Calculated properties

1. bromine atom bound to the bare cobalt(0001) surface, θ = 1.19 nm⁻²: rev-vdW-DF2 shortest adsorbate–surface Br–Co distance 2.47 Å
2. Br2/CoSi2(111), clean surface, Si-Co-Si trilayer termination, coverage 0.91 per nm², reacted: split into 2 × Br (on Co and Si), 1 Br-Br bond opened: r2SCAN+rVV10 shortest adsorbate–surface Br–Co distance 2.52 Å, shortest adsorbate–surface Br–Si distance 2.35 Å